First-principles data

RbLuSe2 (space group R-3m) by r2SCAN+rVV10 => crystallographic density D_x 6.01 g/cm^3, ΔE vs. competing phases -187 meV per atom, E_coh per atom 4.68 eV atom⁻¹